orthorhombic ordered GaP₀.₆Sb₀.₄ [Imm2, orthorhombic] was studied in MS-B86bl, where its calculated E_gap equals 0.38 eV.
The (110) facet of tetragonal RhNi₃Al₄ [P4/mmm, tetragonal] (4.1 Å film) was studied in HSEsol, where its calculated E_gap equals 0.00 eV.